Computed values

When LiPbO(OH) in Pmn21 is calculated with rev-vdW-DF2, the computed minimum direct energy gap is 2.15 eV.
When RbBr3 in Pnma is calculated with r²SCAN+rVV10, the max. Brillouin FOM (n⁷p²/ρv) is 2247 10⁻⁹ m² s/kg, the pressure coefficient of the mean refractive index is 66.49 10⁻³ per GPa, the largest stress-optical coefficient is 126.04 per TPa and the maximum M2 (longitudinal acoustic mode) is 204.15 10⁻¹⁵ s³/kg.
When Rb2RhInH6 in Fm-3m, No. 225 is calculated with HSE, the net magnetization is 0.00 Bohr magnetons per atom.
We ran r²SCAN+rVV10 on K3Cu4S4 in C2/m, No. 12 and found that its crystal density is 3.66 g/cm^3, its decomposition energy ΔEd (compound minus competing phases) is -30 meV/atom, its cohesive energy (E_coh) is 3.68 eV per atom and its DOS at EF is 0.35 per eV per atom.
We ran r²SCAN+rVV10 on CsLi2BAs2 in I4/mmm and found that its lowest zone-center optical phonon frequency is 60 cm^-1 and its wavenumber of the highest vibrational mode at the Brillouin zone center with TO–LO splitting is 1049 cm^-1.
When W3NiB3 in Cmcm is calculated with r²SCAN+rVV10, from the Fermi surface, the mean plasma energy ħω_p is 4.23 eV.
We ran PBEsol, from the optical spectrum on YTh3C2 in R3m, No. 160 (wavelength: 633, thickness: 10) and found that its conduction-electron plasma energy is 3.22 eV.
We ran GGA-PBEsol on FrUTaO6 in P21, No. 4 and found that its atomic volume is 17.4 Å³/atom.
We ran r²SCAN on Mg2Zr in P4/nmm and found that its crystal density is 3.44 g/cm^3, its cohesive energy (E_coh) is 3.05 eV per atom and its DOS at EF is 0.529 per eV per atom.
When NaCu3TiSe4 in P-43m, No. 215 (temperature: 300) is calculated with Boltzmann equation in PET-MAD, on a structure that the potential relaxed and DFT didn't, the Tr(κL)/3 at 300 K (BTE, ML interatomic potential) is 1.74 W/m-K, the phonon thermal conductivity in the direction of highest conductivity at 300 K from Boltzmann transport calculations with an ML potential is 1.74 W/m-K, the lattice thermal conductivity along the least conductive direction at 300 K (BTE, machine-learned potential) is 1.74 W/m-K, the highest-to-lowest directional ratio of lattice thermal conductivity κl at 300 K obtained by solving the BTE with a machine learning potential (MLP) is 1.00, the MLIP-BTE average κ_lat at 300 K with no isotope scattering is 1.76 W/m-K and the mean frequency-normalised phonon linewidth at 300 K from MLIP-based Boltzmann transport is 3.5 %.
We ran GGA-PBE on ZrTcZn in Cmcm, No. 63 and found that its net magnetization is 0.00 Bohr magnetons per atom.
We ran r²SCAN on SrZnAl2Si in I4mm and found that its r2SCAN square-wire resistivity ρ (w = 8 nm, T = 300 K) is 44.5 μΩ·cm.
We ran r²SCAN on LiMnS2 in Pnnm, No. 58 and found that its net magnetization is 0.00 Bohr magnetons per atom.
When Li4AgCl5 in I4/mmm, No. 139 is calculated with r²SCAN+rVV10, the ⟨m*⟩(heavier carrier)/⟨m*⟩(lighter carrier) is 1.03.
We ran r²SCAN, averaged at 300 K on AlSbO4 in Cmmm, No. 65 and found that its average hole effective mass is 1.38 m₀.
We ran r²SCAN on Sn3O4 in P21/c, No. 14 and found that its electronic contribution to the dielectric constant from r2SCAN is 5.62.